Calculated properties

DFT (PBEsol) predicts that monoclinic CsRbLa2Si8 in C2 has an average nearest-neighbor distance around Cs (CN = 20) of 3.692 Å and an average nearest-neighbor distance around Rb (CN = 20) of 3.687 Å.